DFT results

AgPbSeF (P4/nmm) | DFT-r2SCAN | single-crystal elastic constant C13: 50.15 GPa | single-crystal elastic constant C33: 74.09 GPa | single-crystal elastic constant C44: 23.89 GPa | Poisson's ratio from the Hill-averaged bulk and shear moduli: 0.339 | polycrystalline longitudinal elastic wave velocity vl: 3.339 km s⁻¹ | transverse sound velocity vt of the polycrystalline aggregate: 1.649 km s⁻¹
MnNiSb2 (P-3m1) | DFT-HSE06 (remark: not the ground state) | single-crystal elastic constant C13: 51.36 GPa | single-crystal elastic constant C33: 99.32 GPa | single-crystal elastic constant C44: 43.68 GPa | highest spin magnetic moment among all atomic sites: 4.419 Bohr magnetons | Poisson's ratio from the Hill-averaged bulk and shear moduli: 0.298 | polycrystalline longitudinal elastic wave velocity vl: 4.133 km s⁻¹